Calculated properties

Compound & Symmetry & Theory & Result \\
\hline
YInO3 & P63cm & r2SCAN & percent change of axes for 1 percent of volume (a) 0.36; percent change of axes for 1 percent of volume (c) 0.27 \\
monoclinic MgInF5 & C2/c, no. 15 & r2SCAN & percent change of axes for 1 percent of volume (a) 0.34; percent change of axes for 1 percent of volume (b) 0.34; percent change of axes for 1 percent of volume (c) 0.36 \\